Calculations on Ba3CaGa3 (P63/mmc) with r²SCAN yield a current spin polarization P (majority minus minority) of 0.00 %, a smallest unscreened plasma frequency for any polarisation direction of 1.66 eV, a plasma frequency maximized over polarization directions of 1.89 eV, a bulk resistivity times mean free path, ρ_0λ of 42.1 10⁻¹⁶ Ω m², a product of bulk resistivity and mean free path along the most favourable axis of 38.4 10⁻¹⁶ Ω m² and a ρλ figure of merit along the least favorable axis of 52.2 10⁻¹⁶ Ω m².